Simulation summary

bulk solid AlF3 [R-3c], etch reaction AlF3(s) + Hhfac(g) → AlF2(hfac)(g) + HF(g) by ωB97M-V//r2SCAN+rVV10 (remark: only r2SCAN+rVV10 has a lab check's verdict) → overall energy of reaction per atom etched 2.32 eV
bulk solid InF3 [R-3c], etch reaction InF3(s) + H2(g) → InHF2(g) + HF(g) by rev-vdW-DF2//r2SCAN+rVV10 (remark: only r2SCAN+rVV10 has a lab check's verdict) → overall energy of reaction per atom etched 2.97 eV
bulk solid NiCl2 [R-3m], etch reaction NiCl2(s) + 2 H2O(g) → Ni(OH)2(g) + 2 HCl(g) by RPBE//r2SCAN+rVV10 (remark: only r2SCAN+rVV10 has a lab check's verdict) → overall energy of reaction per atom etched 2.44 eV
bulk solid ZnF2 [P42/mnm], etch reaction ZnF2(s) + 2 HCOOH(g) → Zn(HCOO)2(g) + 2 HF(g) by ωB97M-V//r2SCAN+rVV10 (remark: only r2SCAN+rVV10 has a lab check's verdict) → overall energy of reaction per atom etched 2.21 eV
amorphous HfF4, reaction Hf* + 4 F* + 4 HCl(g) → Hf vacancy + HfCl4(g) + 4 HF(g) at a top Hf atom (originally bonded to 6 F), 1.39 nm² cell by HSE06-D3(BJ)//r2SCAN+rVV10 (remark: r2SCAN+rVV10 missed its lab check on which materials etch; one site of one small amorphous model) → overall energy of reaction per atom etched 3.22 eV
fluorinated (111)-oriented slab of bixbyite In2O3 with 3.4 × 10¹⁴ fluorine atoms per cm², reaction In* + 3 F* + 3 SiBr4(g) → In vacancy + InBr3(g) + 3 SiFBr3(g) at a top In atom (originally bonded to 3 O and 3 F), 1.78 nm² supercell by ωB97M-V//r2SCAN+rVV10 (remark: r2SCAN+rVV10 missed its lab check on which materials etch) → overall energy of reaction per atom etched 2.52 eV
fluorinated (10-10) facet of wurtzite-phase ZnO carrying 11.9 F per square nanometre, reaction Zn* + 2 F* + 2 C2H6(g) → Zn vacancy + Zn(C2H5)2(g) + 2 HF(g) at a top Zn atom (originally bonded to 4 F and 1 O), 1.34 nm² supercell by r2SCAN+rVV10 (remark: this method missed its lab check on which materials etch; the surface is metastable, as it has a lower form) → overall energy of reaction per atom etched 4.79 eV
bulk solid HfF4 [C2/c], etch reaction HfF4(s) + 2 PMe3(g) → HfF4(PMe3)2(g) by ωB97M-V//r2SCAN+rVV10 (remark: only r2SCAN+rVV10 has a lab check's verdict) → overall energy of reaction per atom etched 1.08 eV
bulk solid LaF3 [P-3c1], etch reaction LaF3(s) + C2H6(g) → LaF2(C2H5)(g) + HF(g) by rev-vdW-DF2//r2SCAN+rVV10 (remark: only r2SCAN+rVV10 has a lab check's verdict) → overall energy of reaction per atom etched 6.67 eV
F-terminated m-HfO2(-111) (18.3 F nm⁻²), reaction Hf* + 4 F* + NH3(g) → Hf vacancy + HfF3(NH2)(g) + HF(g) at a top Hf atom (originally bonded to already come out onto the surface, 6.3 Å from its site, and has 6 F), restructured surface, 1.31 nm² supercell by r2SCAN+rVV10 (remark: this method missed its lab check on which materials etch; the surface has many rebuilt forms, and lower ones may exist; the surface is metastable, as it has a lower form) → overall energy of reaction per atom etched 4.04 eV
(100) crystal plane of beta-phase ZrF4, as a surface, reaction Zr* + 4 F* + PMe3(g) → Zr vacancy + ZrF4(PMe3)(g) at a top Zr atom (originally bonded to 6 F), 1.54 nm² supercell by rev-vdW-DF2//r2SCAN+rVV10 (remark: not checked against measurements) → overall energy of reaction per atom etched 1.77 eV
amorphous Al2O3 with 7.2 F/nm², reaction Al* + 3 F* + HNMe2(g) → Al vacancy + AlF2(NMe2)(g) + HF(g) at a top Al atom (originally bonded to 2 O and 2 F), 1.11 nm² supercell by RPBE//r2SCAN+rVV10 (remark: r2SCAN+rVV10 missed its lab check on which materials etch; one patch of a glass that a learned potential made; the surface is metastable, as it has a lower form) → overall energy of reaction per atom etched 2.67 eV
five-coordinate site of ScF3(100), reaction Sc* + 3 F* + 2 HNMe2(g) → Sc vacancy + ScF(NMe2)2(g) + 2 HF(g) at a top Sc atom (originally bonded to 5 F), 1.62 nm² supercell by HSE06-D3(BJ)//r2SCAN+rVV10 (remark: r2SCAN+rVV10 missed its lab check on which materials etch; the vacancy's form may be peculiar to r2SCAN+rVV10) → overall energy of reaction per atom etched 8.32 eV
bulk solid CuCl2 [C2/m], etch reaction CuCl2(s) + Hacac(g) → CuCl(acac)(g) + HCl(g) by RPBE//r2SCAN+rVV10 (remark: only r2SCAN+rVV10 has a lab check's verdict) → overall energy of reaction per atom etched 0.40 eV
fluorinated β-Ga2O3(010), with 11.6 F per nm², reaction Ga* + 3 F* + 2 SiI4(g) → Ga vacancy + GaFI2(g) + 2 SiFI3(g) at a top Ga atom (originally bonded to 3 F and 2 O), 1.37 nm² cell by HSE06-D3(BJ)//r2SCAN+rVV10 (remark: r2SCAN+rVV10 missed its lab check on which materials etch; the surface is metastable, as it has a lower form) → overall energy of reaction per atom etched 2.21 eV
(110) surface of MgF2, reaction Mg* + 2 F* + CH3OH(g) → Mg vacancy + MgF(OCH3)(g) + HF(g) at a top Mg atom (originally bonded to 5 F), 1.58 nm² supercell by rev-vdW-DF2//r2SCAN+rVV10 (remark: r2SCAN+rVV10 missed its lab check on which materials etch) → overall energy of reaction per atom etched 6.09 eV